BiSbSe3, two-dimensional (2D) nanosheet, isotropic in-plane strain of +2.4%
functional: r²SCAN
E_strained − E_unstrained: 8.976 meV/atom
average in-plane stress σ2D (+ tensile, − compressive): 2.055 N/m

Ga3Al2Sb5 (R3m, #160), uniaxial ε_[1-100] = +3%, ε⊥ = 0
functional: PBEsol
E_strained − E_unstrained: 7.219 meV/atom
stress along the uniaxial loading direction (positive for tension): 2.666 GPa

Li2TaNbO6 (C2, #5), uniaxial ε_[001] = +3%, ε⊥ = 0
functional: PBEsol
E_strained − E_unstrained: 2.791 meV/atom
stress along the uniaxial loading direction (positive for tension): 2.849 GPa

ZrTiS2Se2 (Pm, #6), +2.4% equibiaxial strain in (100)
functional: PBE+D3(BJ)
E_strained − E_unstrained: 9.277 meV/atom
⟨σ∥⟩ (tension positive): 3.183 GPa

WMo2S6 (Cm, #8), -1.5% strain applied along the [010] axis
functional: GFN1-xTB (tight binding)
E_strained − E_unstrained: 1.982 meV/atom
stress along the uniaxial loading direction (positive for tension): -2.502 GPa

SnBi4Te7 (P-3m1), +2.4% biaxial strain in the (0001) plane
functional: GFN1-xTB (tight binding)
E_strained − E_unstrained: 5.488 meV/atom
⟨σ∥⟩ (tension positive): 1.254 GPa

TiTaNb2N4 (P3m1), +3% biaxial strain in the (0001) plane
functional: PET-MAD-S 1.6 (machine-learned potential)
E_strained − E_unstrained: 34.85 meV/atom
⟨σ∥⟩ (tension positive): 17.27 GPa

Sn3GeO8 (I-42m, #121), -1.2% equibiaxial strain in (001)
functional: PET-MAD-S 1.6 (machine-learned potential)
E_strained − E_unstrained: 4.543 meV/atom
⟨σ∥⟩ (tension positive): -5.606 GPa